Simulation summary

Crystal	Case	Method	Remark	Result
Mo in place of one Si atom 1.9 Å below the Co/Si-terminated CoSi2(110) surface	-	BEEF-vdW on rescaled rev-vdW-DF2 geometries	the same calculation in rev-vdW-DF2 missed its lab check on pure metals	reaction energy ΔE for host + Mo(s) → Mo-substituted host + Si(s) 0.64 eV; segregation energy relative to the equivalent site 3.8 Å below the surface (negative if this site is favored) -0.14 eV
Al in place of one W atom 5.1 Å below the Si-terminated tetragonal WSi2(112) surface	-	r2SCAN+rVV10 on rescaled rev-vdW-DF2 geometries	the same calculation in rev-vdW-DF2 missed its lab check on pure metals	reaction energy ΔE for host + Al(s) → Al-substituted host + W(s) 2.46 eV
substitutional Rh on the Ta site in amorphous Ru₃₇Ta₃₇N₂₆	site-averaged	RPBE on r2SCAN geometries	not checked against measurements; a learned potential made the glass; only 2 sites gave a value	E_f of the substitutional defect relative to bulk Rh and bulk Ta 1.58 eV
Mo in place of one Pt atom 1.0 Å below the Si-terminated PtSi(011) surface	axes b < a < c	RPBE on rescaled rev-vdW-DF2 geometries	the same calculation in rev-vdW-DF2 missed its lab check on pure metals	reaction energy ΔE for host + Mo(s) → Mo-substituted host + Pt(s) 1.42 eV; segregation energy relative to the equivalent site 4.0 Å below the surface (negative if this site is favored) 0.53 eV